First-principles data

## formation of RhH2(SiHCl2)(CO)3 from RhH(CO)3 and SiH2Cl2 by gas-phase oxidative addition
ωB97X-D3(BJ) results
Hirshfeld partial charge on Rh in the reaction product: 0.17 e

## formation of Rh(CH2CHCH2)(C2H5)I(CO)2 from Rh(CH2CHCH2)(CO)2 and CH3CH2I by gas-phase oxidative addition
ωB97X-D3(BJ) results
Hirshfeld partial charge on Rh in the reaction product: 0.32 e

## formation of RhH(SiH3)Cl3 from RhCl3 and SiH4 by gas-phase oxidative addition
ωB97X-D3(BJ) results
remark: a ground state's spin is unsure; a species has a lower, rearranged form; the bond is only partly broken in the product
Hirshfeld partial charge on Rh in the reaction product: 0.39 e

## gas-phase oxidative addition Rh(C2H4)Cp + CH4 → RhH(C2H4)(CH3)Cp
ωB97X-D3(BJ) results
Hirshfeld partial charge on Rh in the reaction product: 0.37 e